Simulation summary

DFT (PBEsol) gives Pd3Cu7 (P-1) a near-Fermi-level density of states (DOS, window half-width ≈ 0.4 eV) of 0.390 states/eV per atom.
r2SCAN meta-GGA gives Br_Cl (site 1 of 2) in MnPbNa2Cl6 (R3, rhombohedral) (1 in 24) a calculated widest band gap in the vicinity of the Fermi level of 3.253 eV and a calculated HOMO-LUMO energy gap ΔEHL of 3.253 eV.
DFT-LDA predicts that Hf substituting for In in zinc-blende InP (F-43m) (1 in 16) (remark: doubtful: it includes the strain energy of another functional's geometry) has a substitutional energy of 0.33 eV.
PET-OMat-S (machine-learned potential) predicts that Cu8Al (I4/mmm) has a formation enthalpy of -0.08 eV per atom.
vdW-DF3-opt1 gives the (10-11) surface of SrCa8Bi6 (R-3) (14.8 Å film) (remark: doubtful: it includes the strain energy of another functional's geometry) a surface energy σ of 0.70 J/m^2.
vdW-DF gives Fe2Sr2LiN3 (C2/c, monoclinic) a near-Fermi-level density of states (DOS, window half-width ≈ 0.4 eV) of 0.371 states/eV per atom and a maximum local spin moment of 1.875 Bohr magnetons.
r2SCAN meta-GGA gives Sn3Ge3Si (Cm, monoclinic) a near-Fermi-level density of states (DOS, window half-width ≈ 0.4 eV) of 0.049 states/eV per atom.
r2SCAN meta-GGA gives Zr4NiGa (P4/mcc) a length of lattice vector a of 6.625 Å, a lattice parameter c of 5.311 Å, a density of 7.030 g/cm3, a mean nearest-neighbour (NN) spacing of 2.728 Å and an average distance from Ni to its 10 nearest neighbors of 2.742 Å.
WC predicts that TiSbTe (Immm, orthorhombic) has a near-Fermi-level density of states (DOS, window half-width ≈ 0.4 eV) of 0.310 states/eV per atom.
optB88-vdW gives La_Y in AlY3O (Pm-3m, cubic) (1 in 24) (remark: doubtful: it includes the strain energy of another functional's geometry) a substitutional energy of 0.31 eV.
HSE06 hybrid DFT gives the (100) surface of GdPt2Ge2 (P4/nmm) (8.5 Å film) (remark: doubtful: it includes the strain energy of another functional's geometry) a surface energy σ of 1.11 J/m^2.
HSE06 hybrid DFT predicts that Pt_Pd (next to 2 Cu, 3 In and 7 Pd) in InCuPd4 (C2/m, monoclinic) (1 in 24) has a near-Fermi-level density of states (DOS, window half-width ≈ 0.4 eV) of 0.287 states/eV per atom.
HSE06 hybrid DFT gives the (001) surface of BaNiSi (Cmce) (3.8 Å film) a calculated energy gap of 1.03 eV.
r2SCAN meta-GGA gives Sn2CuAuAg7 (Cm, monoclinic) a density of 10.61 g/cm3, a mean nearest-neighbour (NN) spacing of 2.871 Å, a length of lattice vector a of 14.88 Å, a unit-cell edge length b of 4.157 Å, a lattice parameter c of 6.634 Å and a β (conventional cell) of 107.0 °.
WC predicts that a (001)-oriented surface of Au3LaSr (Cmcm, orthorhombic) (4.6 Å film) has a WF of 3.11 eV.
DFT (PBEsol) predicts that O_N in Ga2Fe6N (P4/mmm, tetragonal) (1 in 4) has a near-Fermi-level density of states (DOS, window half-width ≈ 0.4 eV) of 0.929 states/eV per atom, a spin polarisation near the Fermi level of -26.59 %, a total spin magnetic moment of the cell of 39.8 Bohr magnetons and a maximum local spin moment of 2.230 Bohr magnetons.